Simulation summary

* amorphous In-Ga-Zn oxide (In:Ga:Zn = 1:3:2), Ga atom (bonded to 4 O; 3.37 Å from the defect) at interstitial H (charge -1; as a hydroxyl; nearest metals Ga at 2.4 Å, Zn at 2.7 Å, Ga at 2.9 Å, In at 3.1 Å and In at 3.2 Å): DFT (r2SCAN) (remark: not checked against measurements; a learned potential made the glass; metals trap two of the electrons, and in HSE06 such forms are almost never as stable as charge +1; includes a lasting rearrangement of the glass; without the cell's charged background, about 0.2 eV higher per unit of positive charge; with the core hole its sign may differ) initial-state Ga 1s core-level binding energy shift relative to the Ga average in the defect-free film 0.06 eV, initial-state Ga 1s core-level binding energy shift relative to the same atom in the defect-free structure -0.36 eV
* bare Mo(110), reaction Hf(NMe2)4 → Hf(NMe2)3* + NMe2* (Hf(NMe2)4 = tetrakis(dimethylamido)hafnium) at a full inhibitor layer of acetylacetone (enol) (bound by Hacac → C5H7O2* + ½ H2; 3.3 per nm²), 1.54 nm² cell, gas at 10 Pa: transition-state theory on rev-vdW-DF2//r2SCAN+rVV10 (remark: not checked against measurements; from a constrained structure, not a true saddle; the inhibitors move aside, over an unknown barrier; with estimated vibrations) decadic logarithm of the rate coefficient in s⁻¹ for reaction out of the adsorbed state at 250 °C -38.5
* a-HfO2 slab with 6.7 surface OH per nm², reaction Hf(NMe2)4 → HfC8H24N4(H)* (in which the surface's O-H bond parts, with what it took from the surface in brackets; Hf(NMe2)4 = tetrakis(dimethylamido)hafnium) at a full inhibitor layer of chlorotrimethylsilane (bound by SiMe3Cl + H* → SiC3H9* + HCl; 2.5 per nm²), less one molecule per cell,, slab cell with a surface area of 1.19 nm²: ωB97M-V//r2SCAN+rVV10 (remark: not checked against measurements; a product has no bond to the surface, and might desorb; one patch of a glass that a learned potential made) reaction energy with the products still adsorbed, referenced to the separated reactants -1.17 eV
* formation of the BF(NH2)⁺/F⁻ ion pair in electron collisions with free BF2(NH2) molecules: B2GP-PLYP-D3(BJ)//ωB97X-D3(BJ) (remark: not checked against measurements) thermochemical threshold at 0 K 11.07 eV